Simulation summary

When ordered W0.5Mo0.5Se0.25Te1.75 in P3m1 is calculated with HSE06, the calculated smallest direct gap is 0.920 eV.
We ran GW (G₀W₀@r2SCAN) on Bi2WO6 (BWO) in C2/m (uniaxially strained by -4.5% along [010], zero transverse strain) and found that its calculated smallest direct gap is 3.391 eV.
When ordered Cd0.5Zn0.5Te in R3m is calculated with r²SCAN, the calculated smallest direct gap is 1.246 eV.
We ran DD-RSH-CAM on ordered Cs2Rb2Zn0.5Hg0.5Bi2 in C2/m (external pressure of 1 GPa) and found that its calculated smallest direct gap is 1.483 eV.
When Sr2BiSbO6 in R-3 (external pressure of 4 GPa) is calculated with PBEsol, the calculated smallest direct gap is 2.891 eV.
When argyrodite Li6PO5Br is calculated with HSE06, the calculated smallest direct gap is 7.101 eV.
We ran HSE06+D3(BJ) on GaSeBr7 in Pc (+2% uniaxial strain parallel to [100]) and found that its calculated smallest direct gap is 3.217 eV.
When PbGe4SiN8 in I-4 is calculated with RS-DDH, the calculated smallest direct gap is 2.585 eV.
We ran PBEsol on TlIF6 in R-3m and found that its calculated smallest direct gap is 3.619 eV.
When Mg2BeCd3Te6 in P3m1 is calculated with HSE06, the calculated smallest direct gap is 1.972 eV and the hole mass (harmonic mean over directions) is 0.349 m_e.
We ran LDA on BiZnPTe in R-3m ((0001)-plane biaxial strain: -1%) and found that its calculated smallest direct gap is 0.588 eV.
When ordered PbS0.75Se0.25 in Pmm2 is calculated with vdW-DF-C09, the calculated smallest direct gap is 1.074 eV.